Q: What does PET-OMat-S (machine-learned potential) give for BaCd₂S₃ (Immm, orthorhombic) (remark: without LO-TO splitting)?
A: The highest optical phonon frequency at Γ is 246 cm^-1.

Q: What does HSEsol give for ScInW₂N₆ (Pm, monoclinic) (-2% biaxial strain parallel to (100)) (remark: without LO-TO splitting)?
A: The highest optical phonon frequency at Γ is 1026 cm^-1.